Computed values

- Rh3IrAl4 (P4/mmm): MS2 density of states N(E) averaged over approximately EF ± 0.2 eV 0.259 states/eV per atom
- Ti2WAl2 (P4/mbm): PET-MAD-S 1.6 (machine-learned potential) softest optical mode frequency at q = 0 (negative if unstable) 63.42 cm^-1